Simulation summary

## Cl on O's site in amorphous InGaZnO4 of low density (5.24 g/cm³), at an O site originally bonded to Ga at 1.82 Å, In at 2.15 Å, In at 2.19 Å, Fermi level at the conduction band minimum, against ½Cl2 and ½O2
HISS results
remark: a learned potential made the glass; not checked against measurements; one site in one model; includes a lasting rearrangement of the glass
formation energy in charge state -1: 2.39 eV

## CHCHC(ads) on Ni(111)
optB88-vdW//rev-vdW-DF2 results
remark: the same calculation in rev-vdW-DF2 missed its lab check
formation energy with CH4(g) and H2(g) as reference states: 3.68 eV

## CHC adsorbed on Si-terminated ZrSi2(021) (axes c < a < b)
RPBE//rev-vdW-DF2 results
remark: the same calculation in rev-vdW-DF2 missed its lab check
formation energy with CH4(g) and H2(g) as reference states: 3.42 eV

## adsorbed NH2NH on Mo(110) (cyclopentadienyl precoverage 1.7 nm⁻²), lateral cell area: 1.75 nm²
r²SCAN+rVV10//rev-vdW-DF2 results
remark: the same calculation in rev-vdW-DF2 missed its lab check on clean surfaces
formation energy with NH3(g) and H2(g) as reference states: -0.11 eV

## OH(ads) on CO-precovered Rh(111) with a CO areal density of 6.0 × 10^14 cm⁻², lateral cell area: 1.01 nm²
RPBE//rev-vdW-DF2 results
remark: the same calculation in rev-vdW-DF2 missed its lab check on clean surfaces
formation energy with H2O(g) and H2(g) as reference states: 0.52 eV
adsorption energy difference from the bare surface (positive if weaker): -0.01 eV

## H adatom on Ru(0001) precovered with 5.9 C2H5 per nm², lateral cell area: 1.02 nm²
optB88-vdW//rev-vdW-DF2 results
remark: the same calculation in rev-vdW-DF2 missed its lab check on clean surfaces
ΔEf (vs. H2(g)): -0.49 eV
adsorption energy difference from the bare surface (positive if weaker): 0.07 eV

## SiHCl2 adsorbate on Si-terminated RhSi(011) with the MnP structure (lattice axes b < a < c)
optB88-vdW//rev-vdW-DF2 results
remark: the same calculation in rev-vdW-DF2 missed its lab check; some starts fell apart, so it may be short-lived
ΔEf (vs. HCl(g), SiH4(g), H2(g)): -3.02 eV

## interstitial O in amorphous Ga-Zn-O with an Ga/Zn atomic ratio of 5/1, at a site where it rests at charge 0 as a peroxide ion, with O bonded to Ga at 1.90 Å, and O bonded to Ga at 1.92 Å, Ga at 2.01 Å, Fermi level at the conduction band minimum, against ½O2
HSE06 (relaxed in HSE06) results
remark: a learned potential made the glass; not checked against measurements, and a related check on crystals missed; one site in one model
formation energy in charge state 0: 1.25 eV
formation energy in charge state -1: -0.02 eV
formation energy in charge state -2: -2.00 eV

## Al(acac)(CH3) adsorbed on Al-terminated θ-CuAl2(001), acac: acetylacetonate
RPBE//rev-vdW-DF2 results
remark: the same calculation in rev-vdW-DF2 missed its lab check
ΔEf [Al(s), CH4(g), H2O(g), H2(g) reference]: 4.80 eV

## SiH2SiH2 on a NiSi(010) surface terminated by both Ni and Si atoms (indexed with b < a < c)
RPBE//rev-vdW-DF2 results
remark: the same calculation in rev-vdW-DF2 missed its lab check; some starts fell apart, so it may be short-lived
formation energy with SiH4(g) and H2(g) as reference states: -0.73 eV

## CCHCHCC adsorbed on Al/Rh-terminated RhAl(110)
RPBE//rev-vdW-DF2 results
remark: the same calculation in rev-vdW-DF2 missed its lab check
formation energy with CH4(g) and H2(g) as reference states: 8.91 eV

## CCO(ads) on Cu(111)
rev-vdW-DF2 results
remark: this method missed its lab check
ΔEf (vs. CH4(g), H2O(g), H2(g)): 3.77 eV

## V_Ge near the interface of Si0.75Ge0.25 grown pseudomorphically on Si(001), 0.7 Å into the Si0.75Ge0.25 from interface 1, at a site bonded to 4 Si, Fermi level at the VBM of Si0.75Ge0.25, against Ge
DFT (r2SCAN) results
remark: one site in one model; not checked against measurements
defect formation energy in charge state -2: 4.22 eV

## CH3NCCH adsorbed on CoAl(110) exposing both Al and Co atoms
RPBE//rev-vdW-DF2 results
remark: the same calculation in rev-vdW-DF2 missed its lab check
ΔEf (vs. CH4(g), NH3(g), H2(g)): 4.70 eV

## N_O in amorphous In-Ga-Zn-O (In:Ga:Zn = 5:1:6), O position, pre-defect bond distances (Å): 1.99 (Zn), 2.05 (In), 2.12 (Zn), 2.31 (In), EC − EF = 0, ref. ½N2 and ½O2
DD-PBE0 results
remark: a learned potential made the glass; not checked against measurements, and a related check on crystals missed; one site in one model
formation energy in charge state +1: 5.93 eV
formation energy in charge state -1: 4.10 eV

## N adatom on Ir(111) precovered with 5.8 CH per nm², lateral cell area: 1.03 nm²
RPBE//rev-vdW-DF2 results
remark: the same calculation in rev-vdW-DF2 missed its lab check on clean surfaces
formation energy with NH3(g) and H2(g) as reference states: 1.38 eV
adsorption energy difference from the bare surface (positive if weaker): 0.47 eV

## F interstitial in amorphous In-Ga-Zn-O (In:Ga:Zn = 3:2:1), site of a twofold-coordinated fluoride anion at charge -1, F–Ga and F–In distances of 1.91 and 2.49 Å respectively, Fermi energy at the conduction band edge, with respect to ½F2
HISS results
remark: a learned potential made the glass; not checked against measurements; one site in one model
formation energy in charge state -1: -4.04 eV

## Ir(C2H5)F5 adsorbed on IrAl(110) exposing both Al and Ir atoms
r²SCAN+rVV10//rev-vdW-DF2 results
remark: the same calculation in rev-vdW-DF2 missed its lab check
ΔEf [Ir(s), CH4(g), HF(g), H2(g) reference]: 2.19 eV

## substitutional chlorine impurity (Cl_O) in an amorphous oxide of In and Ga in the atomic ratio 1:2, O site, d(Ga–O) = 1.86, 1.87, 2.06 Å in the defect-free cell, EF = E_CBM, chemical potentials from ½Cl2 and ½O2
DD-PBE0 results
remark: a learned potential made the glass; not checked against measurements; one site in one model; includes a lasting rearrangement of the glass
formation energy in charge state +1: 1.88 eV
formation energy in charge state -1: 2.75 eV

## interstitial Cl in amorphous In-Zn-O with an In/Zn atomic ratio of 1/1, at a site where it rests at charge -1 as a chloride ion, with Cl bonded to Zn at 2.33 Å, Zn at 2.48 Å, Zn at 2.48 Å, In at 2.90 Å, Fermi level at the conduction band minimum, against ½Cl2
DD-PBE0 results
remark: a learned potential made the glass; not checked against measurements; one site in one model; includes a lasting rearrangement of the glass
formation energy in charge state -1: -0.34 eV

## cyclo[CCHCHCHCHCH] in the adsorbed state on the (210) facet of TiSi terminated by silicon (Miller indices for b < c < a)
rev-vdW-DF2 results
remark: this method missed its lab check
formation energy with CH4(g) and H2(g) as reference states: 6.09 eV

## hydrogen interstitial near the heterointerface of an amorphous HfO2 film on amorphous InGa3Zn2O8, depth of 6.3 Å in amorphous InGa3Zn2O8 from interface 1, 1 O neighbor(s) in charge state +1, 1 Ga and 1 Zn neighbor(s) in charge state -1, EF = E_VBM of a-InGa3Zn2O8, referenced to molecular H2
hybrid DFT (HSE06) results
remark: one site in one model; includes a wider rearrangement of the stack; not converged with the cell's size; not checked against measurements
defect formation energy in charge state +1: -3.66 eV

## Pt(CO)2 on the silicon-terminated PtSi(011) surface, Miller index referred to axes b < a < c
r²SCAN+rVV10//rev-vdW-DF2 results
remark: the same calculation in rev-vdW-DF2 missed its lab check
ΔEf [Pt(s), CH4(g), H2O(g), H2(g) reference]: 3.29 eV

## an O vacancy near the interface of amorphous HfO2 on amorphous InGaZn4O7, 5.1 Å into the amorphous InGaZn4O7 from interface 2, at a site bonded to 2 Ga + 2 Zn, Fermi level at the VBM of amorphous InGaZn4O7, against O2 molecules
HISS results
remark: one site in one model; the defect moves or rebonds away from this site; a lower structure may be missing; not checked against measurements
defect formation energy in charge state +2: -2.92 eV

## interstitial hydrogen close to the interface of SiO2 with the (001) face of silicon (model 3), 5.6 Å into the amorphous SiO2 from interface 1, bonded to 1 O at charge +1, bonded to 1 Si at charge -1, Fermi level at the VBM of Si, against H2 molecules
hybrid DFT (HSE06) results
remark: one site in one model; a lower state of another sort isn't counted; not checked against measurements
defect formation energy in charge state 0: 2.47 eV

## cyclo[CH(SiH2)CHCHCHCH]* on Ni-terminated δ-Ni2Si(100) (b < a < c setting)
rev-vdW-DF2 results
remark: this method missed its lab check
ΔEf (vs. SiH4(g), CH4(g), H2(g)): 3.00 eV

## H interstitial near Si3N4 on both polar faces of Al0.25Ga0.75N, 5.4 Å into the amorphous Si3N4 from interface 2, the N face, (000-1), of Al0.25Ga0.75N against Si3N4, bonded to 1 N at charge +1, bonded to 1 Si at charge -1, Fermi level at the VBM of Al0.25Ga0.75N, against H2 molecules
DFT (r2SCAN) results
remark: one site in one model; not checked against measurements
defect formation energy in charge state +1: -2.67 eV

## Cl interstitial in amorphous In-Ga-Zn-O (In:Ga:Zn = 1:4:1), site where the -1 charge state is a chloride anion, Cl coordinated to one Zn at 2.46 Å and two In at 2.79 and 2.89 Å, EF at the conduction band edge, with respect to 1/2 Cl2
DFT (r2SCAN) results
remark: a learned potential made the glass; not checked against measurements; one site in one model; includes a lasting rearrangement of the glass
formation energy in charge state -1: -0.63 eV

## CCC adsorbed on Al-terminated Al3Ta(110)
optB88-vdW//rev-vdW-DF2 results
remark: the same calculation in rev-vdW-DF2 missed its lab check
formation energy with CH4(g) and H2(g) as reference states: 4.28 eV

## H_i near the interfaces of Hf0.5Zr0.5O2 with a SiO2 interlayer on Si(001), 1.4 Å into the amorphous Hf0.5Zr0.5O2 from interface 3, the second interface of SiO2 with Hf0.5Zr0.5O2, bonded to 1 O at charge +1, bonded to 1 Hf + 1 Zr at charge -1, Fermi level at the VBM of Si, against H2 molecules
HISS results
remark: one site in one model; not converged with the cell's size; not checked against measurements
defect formation energy in charge state -1: 0.68 eV

## Al(iPr-amd)I adsorbed on Al/Ni-terminated NiAl(110), iPr-amd: N,N'-diisopropylacetamidinate
r²SCAN+rVV10//rev-vdW-DF2 results
remark: the same calculation in rev-vdW-DF2 missed its lab check; a bond is so stretched that an adsorbate may be little more than its pieces; some starts fell apart, so it may be short-lived
formation energy relative to Al(s), CH4(g), NH3(g), HI(g) and H2(g): 3.29 eV

## CH3C(CH)NCCH2 adspecies on the Si termination of CoSi2(111)
RPBE//rev-vdW-DF2 results
remark: the same calculation in rev-vdW-DF2 missed its lab check
ΔEf (vs. CH4(g), NH3(g), H2(g)): 7.29 eV